{"compound": "tetragonal Mg2SnSiAs4", "space_group": "I-4, #82", "system": "V_As center", "method": "r2SCAN+rVV10 with HSE06 band edges", "unpaired-electron count n_unp at a net charge of +1": 0.00, "unpaired-electron count n_unp at a net charge of 0": 1, "unpaired-electron count n_unp at a net charge of -1": 0.00}
{"compound": "monoclinic Ca2Fe7O11(001) surface", "space_group": "C2/m, #12", "system": "O-terminated, with Fe beneath, from the bulk band edges", "method": "hybrid DFT (HSE06)", "EA [eV]": 4.5}
{"compound": "orthorhombic calcium oxalate(301) surface", "space_group": "Pmna, #53", "system": "CaCO2-terminated, with CO2 beneath", "method": "DFT (r2SCAN)", "displacement of surface calcium atoms away from the middle of the slab [Å]": -0.11, "displacement of surface carbon atoms away from the middle of the slab [Å]": -0.09}
{"compound": "α-quartz SiO2", "space_group": "P3221", "system": "vacancy of Si next to interstitial H", "method": "PBE0", "remark": "v_Si–H_i(-1) may not be converged; the host may rearrange around v_Si(-2)", "association energy (> 0 is attractive) for (V_Si–H_i)⁻¹ formed from V_Si⁻² + H_i⁺¹ [eV]": 4.63}
{"compound": "LaCr2Si2C", "space_group": "P4/mmm", "system": "(101) surface, ending in half a plane of CrC over Si", "method": "DFT (r2SCAN)", "sphere-integrated magnetisation of the outermost chromium atoms [Bohr magnetons]": 2.34}
{"compound": "tetragonal HoMn2Ge2(101) surface", "space_group": "I4/mmm, #139", "system": "Ge-terminated, with Mn beneath", "method": "DFT (r2SCAN)", "remark": "4f moments left out", "sphere-integrated magnetisation of the outermost manganese atoms [Bohr magnetons]": 3.95}
{"compound": "orthorhombic Li2CdSnS4", "space_group": "Pmn21, #31", "system": "V_Li center", "method": "r2SCAN with HSE06 band edges", "remark": "further charges may be stable", "unpaired-electron count n_unp at a net charge of +3": 0.00, "unpaired-electron count n_unp at a net charge of 0": 1, "unpaired-electron count n_unp at a net charge of -1": 0.00}
{"compound": "tetragonal MgHgSn2P4", "space_group": "I-4, #82", "system": "Eu_Hg center", "method": "r2SCAN+rVV10 with HSE06 band edges", "unpaired-electron count n_unp at a net charge of +1": 6, "unpaired-electron count n_unp at a net charge of 0": 7}
{"compound": "ZnSn(As1−xPx)2 (x = 0.896)", "space_group": "I-42d, #122", "system": "substitutionally disordered alloy", "method": "r2SCAN+rVV10", "volume [Å^3/atom]": 23}
{"compound": "monoclinic Li2In2SiSe6", "space_group": "Cc, #9", "system": "In_Li center, site 4a at 0.21 0.3 0.67, in the growth that favours it most", "method": "r2SCAN+rVV10 with HSE06 band edges", "remark": "further charges may be stable", "charge-state +2 formation energy (EF at the VB maximum) [eV]": -1.84, "charge-state +1 formation energy (EF at the VB maximum) [eV]": -0.35, "charge-state 0 formation energy (EF at the VB maximum) [eV]": 1.29}
{"compound": "cubic carbon", "space_group": "Fd-3m, #227", "system": "nearest-neighbor Mg_C–Ge_C pair", "method": "hybrid DFT (HSE06)", "trap level Et − Ev (+1/0) [eV]": 0.47, "trap depth Ec − Et (+1/0) [eV]": 4.83, "trap level Et − Ev (0/−1) [eV]": 4.53, "trap depth Ec − Et (0/−1) [eV]": 0.77, "trap level Et − Ev (−1/−2) [eV]": 4.88, "trap depth Ec − Et (−1/−2) [eV]": 0.42}
{"compound": "monoclinic ordered Hf0.5Zr0.5O2", "space_group": "Pc, #7", "system": "nearest-neighbor Y_Zr–Ga_Hf pair, an ordered alloy", "method": "PBE0", "association energy (> 0 is attractive) for (Ga_Hf–Y_Zr)⁰ formed from Ga_Hf⁰ + Y_Zr⁰ [eV]": 1.26, "association energy (> 0 is attractive) for (Ga_Hf–Y_Zr)⁻² formed from Ga_Hf⁻¹ + Y_Zr⁻¹ [eV]": -0.06}
{"compound": "monoclinic zinc arsenate", "space_group": "P21/c, #14", "system": "As_Zn center, site 2a at 0 0 0, in the growth that favours it most", "method": "r2SCAN with HSE06 band edges", "remark": "further charges may be stable", "formation energy with the Fermi level at midgap [eV]": 1.04}
{"compound": "Cs3ZnH5", "space_group": "I4/mcm", "system": "K on Cs's site, site 8h at 0.18 0.68 0, in equilibrium with the phases into which the crystal would decompose", "method": "r2SCAN with HSE06 band edges", "charge-state +2 formation energy (EF at the VB maximum) [eV]": -1.58, "charge-state +1 formation energy (EF at the VB maximum) [eV]": 0.02, "charge-state 0 formation energy (EF at the VB maximum) [eV]": 0.19, "charge-state -1 formation energy (EF at the VB maximum) [eV]": 4.13, "charge-state -2 formation energy (EF at the VB maximum) [eV]": 8.34}
{"compound": "monoclinic Sr2Ti3O8", "space_group": "C2/m, #12", "system": "H_i center", "method": "r2SCAN with HSE06 band edges", "unpaired-electron count n_unp at a net charge of +1": 0.00, "unpaired-electron count n_unp at a net charge of 0": 1, "unpaired-electron count n_unp at a net charge of -1": 0.00}
{"compound": "two-layer pseudowollastonite (calcium metasilicate)", "space_group": "C2/c, #15", "system": "H_i center", "method": "DD-RSH-CAM", "trap level Et − Ev (+1/−1) [eV]": 6.13, "trap depth Ec − Et (+1/−1) [eV]": 2.79}
{"compound": "orthorhombic Hf4Al11Si(001) surface", "space_group": "Pmmm, #47", "system": "Al-terminated, with Hf beneath", "method": "DFT (r2SCAN)", "vacuum work function [eV]": 4.0}
{"compound": "tetragonal Sr3Sc2O6(103) surface", "space_group": "I4/mmm, #139", "system": "Sr-terminated, with 2 O beneath, from the bulk band edges", "method": "DFT (r2SCAN)", "E_vac − E_VBM [eV]": 3.5}
{"compound": "monoclinic pentacene", "space_group": "P21, #4", "system": "P_C center, site 2a at 0.4 0.46 0.58", "method": "r2SCAN+rVV10 with HSE06 band edges", "0–0 transition energy for electron capture starting from charge state +1 [eV]": 2.38, "dFC (electron capture, initial charge state +1) [eV]": 0.54, "average phonon energy ⟨ħω⟩ for electron trapping at a defect of charge +1 [meV]": 51, "classical nonradiative multiphonon (NMP) barrier for electron capture in charge state +1 [eV]": 1.58, "PL peak position for radiative electron capture by the +1 charge state [eV]": 1.84, "FWHM at 300 K of the luminescence from electron capture by a centre of charge +1 [eV]": 0.45}
{"compound": "MnIrSi", "space_group": "Pnma", "system": "(101) surface, ending in MnSi over Mn", "method": "DFT (r2SCAN)", "sphere-integrated magnetisation of the outermost manganese atoms [Bohr magnetons]": 3.93}
{"compound": "tetragonal SrNi2Ge2(101) surface", "space_group": "I4/mmm, #139", "system": "Ge-terminated, with Ni beneath", "method": "DFT (r2SCAN)", "mean tensile surface stress (τ11 + τ22)/2 [N/m]": 1.2}
{"compound": "CuZn3InS5", "space_group": "P1", "system": "Cu on Zn's site, site 1a at 0.99 0.4 0.79", "method": "r2SCAN with HSE06 band edges", "remark": "further charges may be stable", "FWHM at 300 K of the luminescence from electron capture by a centre of charge 0 [eV]": 0.23}
{"compound": "Cd3Se2S", "space_group": "Cc", "system": "Cd vacancy, site 4a at 0.02 0.42 0.01, in the growth that favours it most", "method": "r2SCAN+rVV10 with HSE06 band edges", "formation energy with the Fermi level at midgap [eV]": 1.84}
{"compound": "orthorhombic ordered CdTe0.75S0.25", "space_group": "Pmm2, #25", "system": "Li_Cd center, site 1b at 0 0.5 0.06, in the growth that favours it most", "method": "r2SCAN+rVV10 with HSE06 band edges", "charge-state 0 formation energy (EF at the VB maximum) [eV]": 0.91, "charge-state -1 formation energy (EF at the VB maximum) [eV]": 0.95}